First-principles data

formula & space group & system & functional & remark & result \\
\hline
GeSe$_{2}$ in the amorphous state & - & reaction Ge-Se + HBr → Ge-Br + H-Se of one molecule with one Ge-Se bond, attack on Ge bonded to 2 Se, cleaving one 2.44 Å bond to Se that bridges 2 Ge at 94°, site chosen for low product energy & PBE0-D3(BJ) on r2SCAN+rVV10 geometries & not checked against measurements; a learned potential made the glass & energy of the molecule beside the bond before it reacts (relative to the free gas and the empty glass) -0.25 eV \\
layered hexagonal (held flat) AlN with Zn on 8.33% of the cation sites and Hf on 8.33% of the cation sites & - & clamped to the wurtzite phase's (0001) plane at -1% biaxial strain, one quasi-random Al40Zn4Hf4N48 cell & r²SCAN & not checked against measurements & lattice constant a 3.134 Å; lattice constant c 4.612 Å \\
Rh(111) with no preadsorbed species & - & band of the symmetric Rh-N stretch of N bonded to two C and two Rh (mixed with the motion of the slab's own bonds; one mode per cell) at the reacting site before the step NMe2* + H* → HNMe2 (earlier: HNMe2 dissociates at a bond to H), cell area 1.0 nm² & r2SCAN+rVV10 & not checked against measurements & infrared intensity (per cell, field normal to the surface) 1.3 km/mol \\
W & Im-3m & free-standing 1.12 nm thick (110) film, 5 atomic layers, with 7 H atoms/nm² adsorbed in an ordered layer on the top face & PBEsol on rescaled r2SCAN geometries & - & density of states at the Fermi level (per atom of the conductor) 0.711 states/(eV atom) \\
amorphous gallium zinc oxide with an atomic Ga:Zn ratio of 2:1 & - & Zn atom (bonded to 4 O; to 3 O without the defect; 3.81 Å from the defect) at an O vacancy (charge 0; the missing O was bonded to 2 Ga and 1 Zn; nearest metals Ga at 1.5 Å, Ga at 1.6 Å, Zn at 3.3 Å, Ga at 3.3 Å and Ga at 3.5 Å) & LAK on r2SCAN geometries & such values missed their lab check; a learned potential made the glass & quadrupole coupling C_Q of ⁶⁷Zn 17.8 MHz \\
gaseous Ga(OAc) & - & name: (acetato)gallium & G0W0@ωB97X-D3(BJ)//ωB97X-D3(BJ) & - & binding energy of occupied level 1 (counted from the highest, with levels of like energy grouped) 9.2 eV \\
reaction NbI$_{5}$* → NbI$_{4}$* + I* on Si-terminated NbSi$_{2}$(10-12) precovered with 5.2 I per nm² & - & surface cell area 1.53 nm² & r2SCAN+rVV10//rev-vdW-DF2 & the same calculation in rev-vdW-DF2 missed its lab check on clean surfaces' barriers; it may split as it lands; only an estimate, as no saddle converged & activation barrier from the adsorbed reactant 0.03 eV \\
β-Si3N4(0001) with 6.0 Si-H and 6.0 NH per nm² & - & etch step (*N)2(*NH)SiH + HCl(g) → (*N)2(*NH)SiCl + H2(g) (HCl replacing H), 1.50 nm² cell & transition-state theory on rev-vdW-DF2//r2SCAN+rVV10 & r2SCAN+rVV10 missed its lab check on barriers & log10 of the rate of crossing the barrier in s⁻¹ (from the gas at 1 Torr, per free site, 25 °C) -16.3; log10 of the rate of crossing the barrier in s⁻¹ (from the gas at 1 Torr, per free site, 250 °C) -8.1; log10 of the rate of crossing the barrier in s⁻¹ (from the gas at 1 Torr, per free site, 600 °C) -3.6; log10 of the rate constant of crossing the barrier in s⁻¹ (from the adsorbed state, 25 °C) -11.9; log10 of the rate constant of crossing the barrier in s⁻¹ (from the adsorbed state, 250 °C) -1.5; log10 of the rate constant of crossing the barrier in s⁻¹ (from the adsorbed state, 600 °C) 4.0 \\
F-43m phase of ZnSe with I-for-Se substitution at 6.25% of the Se positions (doping level 1.4×10²¹ cm⁻³) & - & periodically repeated neutral dopants, lattice constants fixed at the undoped r2SCAN values, no SOC & LAK on r2SCAN geometries & the same calculation in HSE06 missed its lab check & rise of the absorption edge (undoped host with as many electrons in rigid bands) 1.385 eV; optical effective mass (undoped host with as many electrons in rigid bands) 0.412 m_e; unscreened plasma energy (undoped host with as many electrons in rigid bands) 2.14 eV \\
amorphous In-Ga-Zn-O (In:Ga:Zn = 1:4:1) & - & O atom (bonded to 3 Ga; to 4 Ga without the defect; 3.89 Å from the defect) at interstitial H (charge -1; as H on metal; nearest metals Ga at 1.6 Å, Zn at 2.4 Å, Ga at 2.8 Å, Zn at 2.9 Å and Ga at 3.0 Å) & r²SCAN & not checked against measurements; a learned potential made the glass; usually not the lowest form at this charge; without the cell's charged background, about 0.2 eV higher per unit of positive charge; with the core hole its sign may differ & initial-state O 1s binding-energy shift (relative to its element's mean in the defect-free film) -0.24 eV; initial-state O 1s binding-energy shift (relative to the same atom without the defect) -0.29 eV \\
h-boron nitride & - & C on the N site complexed with a vacant B site, at the measured lattice, charge -1, spin 1/2, about C1 symmetry, nucleus: B with 2 N at 1.40 to 1.45 Å and 1 C at 1.56 Å, 1.56 Å from the atom with the most spin & HSE & a lower, rearranged state exists; in a test radical the isotropic part was over 25% off the all-electron value & principal ¹¹B hyperfine value (smallest in size) -10.8 MHz; principal ¹¹B hyperfine value (middle in size) -17.9 MHz; principal ¹¹B hyperfine value (largest in size) -23.9 MHz; core-polarization part of the isotropic ¹¹B hyperfine coupling -4.00 MHz \\
Ta2C & P-3m1 & N trapped at a vacancy of C, N next to 6 Ta, including the vacancy's formation, N taken from NH3 with release of H2, removed C referred to the pure element & PBEsol on rescaled r2SCAN geometries & not checked against measurements & solution energy (without zero-point energy) 0.08 eV; solution energy (with zero-point energy from r2SCAN) -0.33 eV \\
hexagonal AlN (aluminium nitride) & P6$_{3}$mc & PKA on the Al sublattice, one trajectory in a 192-atom wurtzite supercell at 0 K, primary knock-on atom bound to 4 N and given 106 eV of kinetic energy, impulse approx. 3° from [000-1] and 69° from aiming at a bonded neighbour, launch line offset 0.2 Å from the N atom 3.1 Å ahead & r2SCAN molecular dynamics & - & potential energy over the perfect crystal's (at 35.78 fs) 49.61 eV; potential energy over the perfect crystal's (at 53.38 fs) 70.34 eV; potential energy over the perfect crystal's (at 80.78 fs) 65.50 eV; potential energy over the perfect crystal's (at 120.06 fs) 50.73 eV; potential energy over the perfect crystal's (at 179.75 fs) 50.48 eV; potential energy over the perfect crystal's (at 269.83 fs) 36.64 eV \\
wz-AlN:Ca,Zr with 8.33% Ca and 8.33% Zr as percentages of all cation sites & - & Al$_{40}$Ca$_{4}$Zr$_{4}$N$_{48}$ SQS (one configuration), (0001) film strained biaxially by +2%, homogeneous +P to -P or reverse switching through the layered hexagonal structure & r2SCAN+rVV10 & - & mean travel of the anions relative to the cations 1.042 Å; effective charge of an anion over its travel -3.06 e \\
zinc-blende ZnS & - & Sb on the Zn site & DD-RSH-CAM & - & transition level above valence band (+3/+2) 0.70 eV; transition level below conduction band (+3/+2) 3.39 eV; transition level above valence band (+2/+1) 0.97 eV; transition level below conduction band (+2/+1) 3.12 eV; transition level above valence band (+1/0) 2.71 eV; transition level below conduction band (+1/0) 1.39 eV \\
wurtzite GaN & P63mc & interstitial Mo, charge +1, spin 1/2, about C3v symmetry, nucleus: N with 4 Ga at 1.93 to 2.07 Å and 1 Mo at 2.36 Å, 2.36 Å from the atom with the most spin, mean of 3 alike & HSE & - & net p spin on the atom (in its PAW sphere) -0.004 electrons \\